Calculated properties

[G0W0 from r2SCAN+U with spin-orbit coupling] tetragonal titanium vanadium oxide (TiVO4) in I41md, start: r²SCAN+U: QP band gap Eg (G0W0 on r2SCAN+U, with SOC) = 1.20 eV, spin splitting of the conduction band edge (G0W0 on r2SCAN+U with SOC) = 0.54 eV